First-principles data

We ran r²SCAN on r²SCAN+rVV10 geometries on one HF molecule in amorphous SiCN:H dielectric whose H atomic fraction is 21% (represented by Si$_{46}$N$_{32}$C$_{26}$H$_{28}$) (remark: not checked against measurements; the glass is a bond-switching model; for the intact gas, which may also react with the glass; may be too low, as a cell with no path isn't counted; in some cells the gas reacts beyond the saddle, or one of the path's saddles is unconfirmed, so the barrier may be too low) and found that its gas permeation barrier, taken as the maximum insertion energy along the easiest path through the glass with respect to the free gas (median of 3 supercells) is 0.50 eV and its median diffusion barrier over 3 cells (highest point on the lowest-barrier path through the glass, relative to the lowest-energy site) is 1.12 eV.
We ran RPBE on a single Ir adatom at a close-packed step of fcc Co(100) (remark: the adatom is metastable, as it's lower once it enters or rearranges the surface) and found that its d(Co)_min at the bottom of the step is 2.45 Å, its q$_B$ at the foot of the step is -0.56 e and its Hirshfeld spin moment, absolute value, at the step's foot is 1.25 μB.
We ran ωB97M-V//ωB97X-D3(BJ) on the gas-phase dissociative electron attachment e⁻ + allyl → CH2CHCH + H⁻ (parent molecule: allyl radical) (remark: not checked against measurements) and found that its 0 K thermochemical limit for the reaction is 3.89 eV.
When the aqueous cleavage of the Si-C bond of Si(OH)3-C2H5 (a cluster model of a low-k film, as made or after a plasma) by OH⁻ (3 further explicit waters, etchant at 1 mol/L, associative path) is calculated with DLPNO-CCSD(T)/CBS//B3LYP-D4 plus ωB97M-V/SMD solvation (remark: this method missed its lab check), the G$_{rel}$ of the reactant complex (RC) at 25 °C, with the infinitely separated reactants set to zero is -2.1 kJ/mol, the Gibbs free energy change at 25 °C from the separated reactants to transition state 1 (Si-O bond-forming step) is 52.8 kJ/mol, the Gibbs free energy of the intermediate (adduct) relative to the separated reactants at 25 °C is 38.1 kJ/mol, the ΔG of TS2 vs. separated reactants (Si–C cleavage + H transfer, 25 °C) is 138.0 kJ/mol and the Gibbs energy ΔG of the post-reactive complex relative to the reactants at infinite separation (25 °C) is -103.3 kJ/mol.
When the reaction Mo(CH2CHCH2)Cp(CO)2(g) → Mo(s) + CH2CCH2(g) + 5/2 C2H2(g) + 2 CO(g) + 1/2 H2(g) is calculated with ωB97M(2) with measured sublimation enthalpies (remark: the same calculation in ωB97M-V missed its lab check), the reaction enthalpy at 298 K is 7.58 eV.
We ran RPBE//rev-vdW-DF2 on the H-transfer step from adsorbed BH$_2$Cl to the Ru(0001) surface, BH$_2$Cl* → BHCl* + H* (remark: not checked against measurements) and found that its reaction energy relative to isolated adsorbed species, without coadsorbate interactions is 0.02 eV.
When Ru_3/TiC(100) (clean surface) (unreacted with the surface) is calculated with r²SCAN+rVV10 (remark: this method missed its lab check; rests on an intact structure that is metastable against reacting with the surface), the energy of the heaped or upright form less the flat-lying form is 1.92 eV.
We ran rev-vdW-DF2 on cyclopentadienyl adsorbates on the Hf/N-terminated HfN(100) surface (1.54 nm² cell) and found that its Φ at 2.6 adsorbates per nm² is 3.45 eV and its Δq$_{Bader}$ per adsorbate (mean, negative for electron gain) at 2.6 nm⁻² is -0.65 e.
When the reaction SiHCl2* → SiCl2* + H* (decomposition of an adsorbed fragment; the group's H moves to a surface Si atom that is three or more bonds from its site, and its Si atom bonds to a surface Si atom that is two bonds from its site) at the two atoms of one dimer (Si-SiHCl2 and Si-H) on otherwise clean silicon (001)-(2×1) surface (2.36 nm² cell) is calculated with HSE06-D3(BJ)//r²SCAN+rVV10 (remark: not checked against measurements), the ΔE$_{rxn}$ is -0.91 eV.
When the reaction MoOF3* + H2 → MoHF3(OH)* on SiOCH modeled as methylated amorphous SiO$_2$ with 2.8 Si-CH$_3$ and 1.4 OH groups per nm², following O-H* + MoOF$_4$ → O-MoOF$_3$* + HF (1.45 nm² cell) is calculated with r²SCAN+rVV10 (remark: not checked against measurements; one patch of a glass that a learned potential made; the adsorbed and transition states count from slightly different forms of the surface; the reference surface relaxed to a lower form; the slab may have a lower form), the activation energy from the adsorbed state is 2.11 eV.
We ran ωB97X-D3(BJ) on gaseous Si(SiMe3)Cl3 (name: trichloro(trimethylsilyl)silane) and found that its ZPVE is 3.217 eV.
When SiCl$_4$ on clean GaP(110) (coverage 0.80 per nm², reacted: split into SiCl3 (on P) and Cl (on Ga), 1 Si-Cl bond opened) is calculated with r²SCAN+rVV10 (remark: this method missed its lab check; other products may be lower), the adsorption energy with surface reaction, referenced to the gas-phase molecule (exothermic negative) is -1.45 eV.
When the reaction O-H* + SiMe3(NMe2) → O-SiMe3* + HNMe2 (SiMe3(NMe2) = (dimethylamino)trimethylsilane) on OH-terminated amorphous HfO$_2$ (6.7 OH nm⁻²) (1.19 nm² cell, gas at 10 Pa) is calculated with transition-state theory on ωB97M-V//r²SCAN+rVV10 (remark: r2SCAN+rVV10 missed its lab check on sticking probabilities; one patch of a glass that a learned potential made; other bonds change too), the log10 of the net turnover frequency in s⁻¹ at 150 °C, neglecting competing reactions is -1.0, the log10 of the net turnover frequency in s⁻¹ at 250 °C, neglecting competing reactions is -1.4, the log10 of the net turnover frequency in s⁻¹ at 350 °C, neglecting competing reactions is -1.8 and the log10 of the net turnover frequency in s⁻¹ at 450 °C, neglecting competing reactions is -2.0.
When CH$_3$O* → HCHO* + H* on Al/Sc-terminated Al$_3$Sc(111) is calculated with RPBE//rev-vdW-DF2, the E$_{TS}$ − E$_{IS}$, with the adsorbed reactant as initial state is 1.41 eV.
When the reaction GeCl4 → GeCl3* + Cl* on Ge(100)-(2×1) with H-Ge-Ge-H surface dimers (one H per dimer atom) (1.28 nm² cell) is calculated with optB88-vdW//r²SCAN+rVV10 (remark: not checked against measurements), the reaction energy before product desorption, relative to the separated reactants is -0.95 eV.
We ran optB88-vdW//rev-vdW-DF2 on the reaction Ir(EtCp)* → Ir(cyclo[C(CHCH3)CHCHCHCH])* + H* on Al/Ir-terminated IrAl(110) (remark: the same calculation in rev-vdW-DF2 missed its lab check) and found that its E$_{TS}$ − E$_{IS}$, with the adsorbed reactant as initial state is 0.65 eV.
When the Σ59 (553)[1-10] symmetric tilt grain boundary in CsCl-type RuAl is calculated with RPBE (remark: not checked against measurements), the separation work is 3.62 J/m².
When F2 adsorbed on bare amorphous InGaZnO4 (coverage 0.86 per nm², intact) is calculated with r²SCAN+rVV10 (remark: one small patch, and a learned potential made the glass; at best metastable, as a reacted form is lower in r2SCAN+rVV10), the deformation energy of the surface is 0.00 eV, the adsorbate deformation energy is 0.00 eV, the interaction energy between the distorted adsorbate and distorted surface is -0.21 eV, the E$_c$^nl contribution to E$_{ads}$ is -0.10 eV, the change in zero-point energy upon adsorption is 0.02 eV and the highest adsorbate harmonic frequency is 922 1/cm.
We ran DD-RSH-CAM on an aluminum interstitial defect in α-Si$_3$N$_4$ (remark: a lower state may be missing; the guest may have taken a host atom's site; a charge may not be stable; this method missed its lab check) and found that its transition level ε(2-/-) measured from the VBM is 5.46 eV and its transition level ε(2-/-) measured down from the CBM is 1.79 eV.
We ran B3LYP-D4/C-PCM on the third intermediate in the aqueous cleavage of the Si-N bond of SiF-NH at a corner of the cage Si4(NH)6, whose other corners bear H (a cluster model of silicon nitride) by water (helped by H3PO4) (3 further explicit waters, etchant at 1 mol/L, associative path; at this point: adduct) and found that its length of the Si–N bond to the leaving group is 1.858 Å, its interatomic distance between Si and O in the new bond is 1.673 Å and its angle between the newly formed bond and the leaving-group bond is 116 °.
When the Si(OSiH$_3$)$_3$-OH + 2 HF reaction (aqueous, Si-O cleavage, SiO$_2$ cluster model) (3 further explicit waters, etchant at 1 mol/L, its parts already together, associative path) is calculated with LC-ωPBE-D3(BJ)/SMD//B3LYP-D4 (remark: this method missed its lab check), the Gibbs free energy barrier at 25 °C (largest rise from the reactants or any preceding minimum) is 71.0 kJ/mol and the log10 of the pseudo-first-order Eyring rate constant per bond in s⁻¹ at 25 °C and 1 mol/L preassociated etchant is 0.3.
We ran PBEsol on rescaled r²SCAN geometries on cleavage through a sheet of Zr on Al sites in the (111) plane of Al (Fm-3m) (3.63 Zr per nm² or 1 per 4 primitive cells of the plane, neutral cell, cut between atomic planes 2.30 Å apart) (remark: not checked against measurements) and found that its change in work of separation per Zr solute atom vs. the undoped crystal, without surface relaxation is 0.47 eV, its critical stress σ$_c$ for rigid cleavage, estimated at the r²SCAN peak-stress opening is 14.0 GPa and its peak traction change Δσ$_{max}$/σ$_{max}$,0 relative to the pure crystal (estimated at the r²SCAN peak opening) is 15.5 %.
When interstitial Ru in amorphous Ni$_{50}$Zr$_{50}$ (relaxed from the largest voids, mean over sites) is calculated with DFT-r2SCAN (remark: not checked against measurements; a learned potential made the glass; other atoms move most in some hops; some hops don't start from their lowest state), the E$_{sol}$(TS) of the lowest-barrier hop, ref. bulk Ru is 0.47 eV.
We ran r²SCAN molecular dynamics on a recoiling S atom in MoS2 (2H polytype, bonded to 3 Mo, 150-atom cell at 0 K, at r2SCAN+rVV10's lattice, kicked about 3° off [000-1], 128° from pointing at a bonded neighbour, on a line that passes 0.2 Å from the Mo atom 4.7 Å ahead) (remark: not checked against measurements; from the kinematics of one head-on collision with a free atom) and found that its E$_{min}$ of Xe ions to transfer E$_d$ (any surviving defect) is 12.6 eV and its electron beam energy threshold for any lasting displacement damage is 105 keV.
When Hf$_2$SnC MAX phase (P6$_3$/mmc, No. 194) (r2SCAN structure) is calculated with r²SCAN + Boltzmann transport with a constant mean free path (remark: this method missed its lab check), the initial slope dρ_H/dB of the ordinary Hall resistivity for B ∥ a at 295 K (negative if electron-like) is -1.35 ×10⁻¹⁰ m³/C, the low-field ordinary R$_H$ (295 K, H ∥ c) is -1.31 ×10⁻¹⁰ m³/C and the direction-averaged initial slope dρ_H/dB of the ordinary Hall resistivity at 295 K (negative if electron-like) is -1.33 ×10⁻¹⁰ m³/C.
When w-GaN:La with La at 16.7% of cation sites ((0001) film at -2% biaxial strain, one quasi-random Ga40La8N48 cell, single domain) is calculated with DFT-r2SCAN (remark: the same calculation in r2SCAN+rVV10 missed its lab check), the d$_{33}$,f along the film normal is 1.84 pm/V.
We ran r²SCAN+rVV10 on antipolar orthorhombic (Pbca) Hf0.5Zr0.5O2 with Yb on 6.25% of the cation sites and compensating vacancies on 1.56% of the O sites (stress-free, one quasi-random Hf15Zr15Yb2O63 cell) and found that its effective CN of Yb is 6.4, its d$_{mean}$(Yb), bond length is 2.228 Å, its effective CN of Hf is 6.8, its d$_{mean}$(Hf), bond length is 2.133 Å, its effective CN of Zr is 6.7 and its d$_{mean}$(Zr), bond length is 2.146 Å.
We ran DFT (LDA) on polar orthorhombic (Pca21) Hf$_{0.5}$Zr$_{0.5}$O$_2$ with Ga on 6.25% of the cation sites and compensating vacancies on 1.56% of the O sites ((001) film at +1% biaxial strain, one quasi-random Hf15Zr15Ga2O63 cell, single domain, axis 1 the long one and 3 along the polarization as counted from fluorite) (remark: not checked against measurements) and found that its stiffness tensor element c$_{11}$ is 326 GPa, its stiffness tensor element c$_{22}$ is 383 GPa, its stiffness tensor element c$_{33}$ is 379 GPa, its stiffness tensor element c$_{23}$ is 130 GPa, its stiffness tensor element c$_{13}$ is 109 GPa and its stiffness tensor element c$_{12}$ is 123 GPa.
We ran ωB97X-D3(BJ) on the entrance-channel complex of the gas-phase MoOCl$_4$ + H$_2$O → Mo(OH)$_2$Cl$_4$ addition (singlet) and found that its ΔS with respect to the free reactants at 298 K and 1 bar is -127.3 J/(mol K) and its Hirshfeld charge of the first reactant fragment is -0.14 e.
When an adlayer of iPr-amd on Ni-terminated δ-Ni2Si(100) (axes b < a < c) (1.57 nm² cell, iPr-amd: N,N'-diisopropylacetamidinate) is calculated with rev-vdW-DF2, the Φ at 0.6 adsorbates per nm² is 3.94 eV, the Δq$_{Bader}$ per adsorbate (mean, negative for electron gain) at 0.6 nm⁻² is -0.61 e, the Φ at 1.3 adsorbates per nm² is 3.38 eV, the Δq$_{Bader}$ per adsorbate (mean, negative for electron gain) at 1.3 nm⁻² is -0.68 e, the Φ at 1.9 adsorbates per nm² is 3.29 eV and the Δq$_{Bader}$ per adsorbate (mean, negative for electron gain) at 1.9 nm⁻² is -0.62 e.
We ran HSE06 on r²SCAN+rVV10 geometries on w-AlN:Gd with Gd at 8.33% of cation sites ((0001) film at +3% biaxial strain, one quasi-random Al44Gd4N48 cell, uniform polarization reversal through the layered hexagonal structure) (remark: not checked against measurements) and found that its energy barrier to polarisation reversal, ΔE$_b$ is 225.2 meV per formula unit.
We ran DFT-PBEsol on the W adatom on bcc W(110) (in a larger cell of 126 sites, ideal cut) (remark: not checked against measurements) and found that its E^f with respect to bulk is 1.49 eV.